At the r2SCAN level, CuPd4Se8 (F-43m, No. 216) shows a formation energy per atom of -0.3 eV/atom. According to HSE06, LiLuPdSi (F-43m, No. 216) has a calculated smallest direct band-gap energy E_g,dir of 1.20 eV and a calculated energy gap including spin-orbit interaction of 0.67 eV. According to r2SCAN, La2NiSn6 (Amm2, No. 38) has a shear modulus of 42.1 GPa, a Young modulus of 104 GPa, a transverse contraction ratio of 0.23, a volumetric mass density of 7.25 g/cm^3, a bulk modulus under hydrostatic loading of 65.3 GPa and a universal anisotropy index A^U of 0.12. According to r2SCAN, TiCoRuZn (P4mm, No. 99) has a reflectance (λ = 450 nm) of 56 %, a reflectance (λ = 550 nm) of 53 %, a reflectance (λ = 633 nm) of 52 % and a reflectance (λ = 650 nm) of 53 %. According to r2SCAN, CoRhS4 (P2_1/c, No. 14) has a Co local moment of 1.62 Bohr magnetons and a Rh local moment of 0.22 Bohr magnetons. According to r2SCAN+rVV10, AgBiPdSe3 (P2_12_12_1, No. 19) has an average Bader charge of Ag of 0.32 e, an average Bader charge of Bi of 1.07 e, an average Bader charge of Pd of 0.12 e and an average Bader charge of Se of -0.51 e. According to r2SCAN+rVV10, C16H8F4N2 (C2/c, No. 15) has a density of states effective mass for electrons of 6.7 m0, an effective density of states for electrons at room temperature of 4.4e+20 cm^-3, an energy separation between the two lowest conduction bands of 0.00 eV, a valence-band hole effective mass of 14 m0, a hole density-of-states effective mass of 15 m0 and a valence band effective density of states N_v at room temperature of 1.4e+21 cm^-3. At the r2SCAN+rVV10 level, Na2AgSbCl6 (R3, No. 146) shows an electron band mass of 0.94 m0. According to r2SCAN+rVV10, Rb3Tl2S4 (C2/c, No. 15) has a V/N of 33 Å^3/atom. According to r2SCAN, Ca3Zn4Ge2 (C2/m, No. 12) has an ε_2^inter(3 eV) of 8.9 and an ε_2^inter(5 eV) of 6.0. According to r2SCAN, TaNb5Pt2 (P-4m2, No. 115) has an average Bader charge of Ta of 0.71 e, an average Bader charge of Nb of 0.71 e and an average Bader charge of Pt of -2.12 e. According to r2SCAN, Ba3Pt2Sn7 (Cmmm, No. 65) has a calculated E_g of 0.0 eV. According to r2SCAN, WFeB2 (Pnma, No. 62) has a B–B nearest-neighbor distance of 1.77 Å, a shortest Fe–B bond length of 2.02 Å and a shortest W–B bond length of 2.35 Å. According to r2SCAN+rVV10, Sr2HgBr6 (P21/c) has an E above hull of 17 meV per atom, a cohesive energy of 3.28 eV/atom, a volumetric mass density of 5.20 g/cm^3 and a formation energy with SOC of -1.775 eV/atom. According to r2SCAN, Ta7Nb3 (P2_1/m, No. 11) has a shortest Ta–Nb bond length of 2.84 Å and a Ta–Ta nearest-neighbor distance of 2.85 Å. According to r2SCAN, SrCa2Pd2 (P4/mbm) has an average Bader volume of Sr of 26.7 Å3, an average Bader volume of Ca of 16.0 Å3 and an average Bader volume of Pd of 37.5 Å3.